Computed values

low-cristobalite SiO2(101) (single-silanol coverage: 4.9 nm⁻²), band of the O-H stretch of weakly hydrogen-bonded OH bonded to Si (one mode per cell) at the reacting site after the step O-SiMe3* + GaMe3 → O-GaMe2* + SiMe4 (earlier: SiMe3(NMe2) binds at O-H and loses NMe2 as HNMe2), computational cell 1.6 nm² in area | r²SCAN+rVV10 (remark: such values missed their lab check in r2SCAN+rVV10; the product may have lower forms; rough for a hydrogen-bonded group) | anharmonic vibrational frequency in the Morse approximation: 3442 cm^-1
HF attack in aqueous solution that breaks the Si–Si bond of SiH2-Si on a (100)-type edge of a ten-atom silicon cage passivated with hydrogen, associative attack at 1 molar etchant, with 3 more water molecules included explicitly | ωB97M-V/C-PCM//B3LYP-D4 (remark: this method missed its lab check; in ωB97M-V/SMD it lies below a neighboring minimum, so is no barrier from that side) | G(TS1) − ΣG(isolated reactants) at 25 °C (Si–F bond formation and 2 H transfers): 91.2 kJ mol⁻¹ | free energy of the third activated complex (H transfer) relative to the sum of the individual reactant free energies at 25 °C: 99.4 kJ mol⁻¹
ordered Ga0.75Al0.25P (P-43m, #215), lithium interstitial, chemically ordered alloy | HSE06 + a hydrogenic model with r²SCAN's band mass (remark: a lower state may be missing; this method missed its lab check) | trap level Et − Ev (+1/0): 2.25 eV | trap depth Ec − Et (+1/0): 0.04 eV
product complex of the gas-phase protolysis Rh(MeCp)(chd) + HI → Rh(chd)I + MeCpH, singlet; MeCpH: 1-methylcyclopentadiene, chd: 1,3-cyclohexadiene | ωB97X-D3(BJ) | H–C separation for the bond created by the reaction: 1.10 Å | H-C MBO (bond formed on reaction): 0.94
galena (lead monosulfide), substitutional tantalum impurity at the lead site | DD-RSH-CAM (remark: a further charge may be stable; this method missed its lab check) | most positive thermodynamically stable charge state: 3 e | lowest stable defect charge state: 0.00 e
the second transition state in the aqueous cleavage of the Sc-N bond of ScF2(H2O)-NHSc(OH)2(H2O) (a cluster model of ScN) by H3PO4, 3 further explicit waters, etchant at 1 mol/L, a path on which the metal first binds the new group; at this point: Sc-N breaks and H transfer | ωB97M-V/SMD//B3LYP-D4 | WBI(Sc–N_leaving): 0.11 | net atomic charge of the scandium centre from intrinsic atomic orbitals: 1.46 e | intrinsic atomic orbital (IAO) charge of the departing nitrogen: -0.99 e
zincite (zinc monoxide), complex of a substitutional silver impurity at the zinc site and a substitutional magnesium impurity at the zinc site, charge 0, spin 1/2, about C1 symmetry, nucleus: O with 4 Zn at 1.98 to 2.00 Å, 3.05 Å from the atom with the most spin | PBEsol on HSE06 geometries | isotropic ¹⁷O hyperfine constant A_iso: -6.04 MHz | A_dip(¹⁷O) (A∥ = A_iso + 2A_dip): -2.38 MHz | CQ(¹⁷O): 0.61 MHz | N↑ − N↓ in the atom's Voronoi cell: 0.015 electrons
tetragonal P4mm PbZr0.5Ti0.5O3(001) ferroelectric capacitor with Ni(001) electrodes under short-circuit boundary conditions, 17 cation monolayers, PbO-terminated, ordered alloy, fcc Ni electrodes pseudomorphically strained to the film, single domain | LDA on r²SCAN+rVV10 geometries (remark: not checked against measurements; an interface reacted) | out-of-plane electric field in the film (negative when opposite to the polarization): -0.6 MV/cm
free-standing HfO2 slab (parent phase: polar orthorhombic Pca21, orientation: (001), cation layers: 8), P ∥ c, 1×2 cell, 1 O²⁻ moved (P− face → P+ face) per 52 Å² | r²SCAN on r²SCAN+rVV10 geometries (remark: not checked against measurements) | vacuum-level shift on going from the negatively to the positively polarised face: -0.35 eV
amorphous In-Zn oxide (In:Zn = 1:5), Zn atom (neighbours O at 1.85, 1.88 and 1.89 Å; nearest metal Zn at 2.88 Å; 2.35 Å from the defect) at an O vacancy (charge +2; the missing O was bonded to 1 In and 2 Zn; nearest metals In at 2.1 Å, Zn at 2.3 Å, Zn at 2.4 Å, Zn at 3.1 Å and Zn at 3.1 Å) | LAK on r²SCAN geometries (remark: such values missed their lab check; a learned potential made the glass) | ⁶⁷Zn quadrupolar coupling constant C_Q: 59.5 MHz | quadrupolar asymmetry: 0.17
amorphous In-Zn oxide (In:Zn = 1:1), In atom (neighbours O at 2.10, 2.12, 2.18, 2.21, 2.24 and 2.27 Å; nearest metal Zn at 3.14 Å; 3.05 Å from the defect) at interstitial H (charge +1; as a hydroxyl; nearest metals In at 2.6 Å, In at 2.7 Å, In at 2.8 Å, Zn at 3.0 Å and In at 3.1 Å) | DFT-r2SCAN (remark: not checked against measurements; a learned potential made the glass; without the cell's charged background, about 0.2 eV higher per unit of positive charge; with the core hole its sign may differ) | initial-state ΔBE(In 1s) vs. the In mean in the defect-free film: 0.09 eV | initial-state contribution to the In 1s binding energy shift, referenced to the same atom with no defect present: 0.37 eV
gaseous Cr(CO)4(N2), name: tetracarbonyl(dinitrogen)chromium | binary-encounter-Bethe (BEB) theory on Hartree-Fock orbitals with an ωB97M-V threshold (remark: not checked against measurements; its ionization threshold is unsure) | total electron impact ionisation cross-section at 50 eV: 13.8 Å² | total electron impact ionisation cross-section at 70 eV: 15.8 Å² | total electron impact ionisation cross-section at 100 eV: 16.4 Å² | total electron impact ionisation cross-section at 200 eV: 14.4 Å² | total electron impact ionisation cross-section at 500 eV: 9.20 Å² | total electron impact ionisation cross-section at 1000 eV: 5.77 Å²
substrate-free ZrO2 film 6 cation layers thick, cut parallel to the (111) plane of the monoclinic P21/c crystal, 2 Zr of the second cation layer replaced by La, with 1 O vacancy, per 49 Å² cell, no adsorbates | r²SCAN+rVV10 (remark: this method missed its lab check) | energy of segregation from the slab's innermost layers (negative when energetically favourable): -0.649 eV per La
gas-phase dissociative ionization e⁻ + Ti(OMe)4(NHMe2) → Ti(OMe)3(NHMe2) + OCH3⁺ (rearranged) + 2 e⁻ | B2GP-PLYP-D3(BJ)//ωB97X-D3(BJ) (remark: not checked against measurements) | thermochemical onset at 0 K: 11.20 eV
interstitial Ni in fluorinated silica glass (SiOF) containing 7% F, defect charge 0, ensemble average over cells | DFT-r2SCAN (remark: the glass is a bond-switching model) | Bader charge on the nickel (Ni) atom before migration: 0.15 e | total spin magnetic moment at the initial NEB endpoint: 0.0 μ_B | distance from Ni to its nearest atom at the start of migration: 1.83 Å | strain energy of the amorphous host at the initial state of the hop: 1.60 eV
CH3OH(ads) → CH3O(ads) + H(ads) on the Rh(100) surface | harmonic transition-state theory on rev-vdW-DF2 (remark: this method missed its lab check on barriers) | 200 °C forward rate constant, log10(k/s⁻¹): 9.4 | 300 °C forward rate constant, log10(k/s⁻¹): 9.9 | 400 °C forward rate constant, log10(k/s⁻¹): 10.3 | log10 kb (s⁻¹ per site, unit coverages) at 300 °C: 6.3 | log10 of the fraction of gas-phase collisions with the surface that lead to reaction at 300 °C: -0.6
wurtzite AlN (P63mc), Si on Al's site next to a vacancy of Al, charge 0, spin 1, about C1 symmetry, nucleus: Al with 4 N at 1.87 to 1.89 Å, 3.79 Å from the atom with the most spin, mean of 2 alike | r²SCAN on HSE06 geometries | ²⁷Al nuclear quadrupole coupling constant (NQCC): 2.92 MHz | N↑ − N↓ in the atom's Voronoi cell: -0.002 electrons
bare, distorted (100) surface of cubic TaN, N atom (bonded to 3 C, and to Ta of the surface) of intact adsorbed NMe3, adsorption density 0.65 nm⁻² | r²SCAN on r²SCAN+rVV10 geometries (remark: the thin slab distorts; the surface is metastable, as it has a lower form; the hole is probably overscreened in this small cell) | Bader charge on core-ionised N, counting the hole's positive charge: -1.14 e | core-hole-induced increase in the adsorbate's Bader electron count (overestimates CT): 0.35
wurtzite GaN (P63mc), interstitial Rh, charge -1, atom: Ga with 4 N at 1.93 to 2.01 Å and 1 Rh at 2.49 Å, 2.5 Å from the defect | r²SCAN ΔSCF (remark: such values missed their lab check, which had only other elements) | Ga 2p core-level shift relative to the perfect crystal: -0.84 eV | Ga 2p initial-state CLS vs. defect-free bulk: -0.70 eV | final-state term of the Ga 2p CLS (referenced to the defect-free bulk): -0.14 eV
Ru(0001)/w-Al0.67Sc0.33N(0001)/Ru(0001) junction in short circuit, 8 cation planes thick, ordered alloy with zigzag chains of the rarer cation, hcp Ru strained to fit the film, abrupt single-domain model, with 1/3 N removed for each outermost cation at its top interface, at the bottom electrode | r²SCAN+rVV10 (remark: this method missed its lab check; includes any change in the interface's bonding) | change in the interfacial barrier EC − EF on ferroelectric switching (P away from minus toward the electrode): -0.37 eV | effective charge-screening length l_eff: -0.016 Å
In-Ga-Zn oxide (amorphous, 2:3:1 metal atomic ratio), O atom (bonded to 1 In and 2 Ga; 3.46 Å from the defect) at an O vacancy (charge +2; the missing O was bonded to 1 In and 2 Ga; nearest metals In at 2.0 Å, Ga at 2.3 Å, Ga at 2.5 Å, Ga at 3.5 Å and Ga at 3.7 Å) | DFT-r2SCAN (remark: such values missed their lab check; a learned potential made the glass; includes a lasting rearrangement of the glass) | ¹⁷O quadrupolar coupling constant C_Q: 4.49 MHz | quadrupolar asymmetry: 0.53
C (Fd-3m), Be on C's site next to a vacancy of C, net spin 0 μB at charge 0 and 1 μB at charge -1 | DFT-r2SCAN (remark: such values missed their lab check) | ΔE_rel at q = 0, initial geometry q = -1: 0.16 eV | Huang–Rhys factor in charge state 0, starting from the geometry of charge state -1: 4.2 | effective phonon energy at charge 0, 0/-1 configuration coordinate: 39 meV | ΔE_rel at q = -1, initial geometry q = 0: 0.07 eV | Huang–Rhys factor in charge state -1, starting from the geometry of charge state 0: 1.5 | effective phonon energy at charge -1, 0/-1 configuration coordinate: 45 meV
SiH3Cl adsorbed at 0.7 iPr-DAD nm⁻² precoverage on the Si-terminated CoSi2(111) surface, 1.49 nm² cell, iPr-dad: 1,4-diisopropyl-1,4-diazabutadiene | RPBE//rev-vdW-DF2 (remark: the same calculation in rev-vdW-DF2 missed its lab check on clean surfaces) | adsorption energy (negative values indicate binding): 0.15 eV
cubic yttrium sesquioxide (Ia-3, #206), complex of a substitutional fluorine impurity at the oxygen site and a substitutional fluorine impurity at the oxygen site, charge +1, spin 1/2, about C1 symmetry, nucleus: O with 4 Y at 2.22 to 2.33 Å, 4.23 Å from the atom with the most spin | r²SCAN on HSE06 geometries (remark: this charge is never the stable one) | CQ(¹⁷O): -0.71 MHz | N↑ − N↓ in the atom's Voronoi cell: 0.043 electrons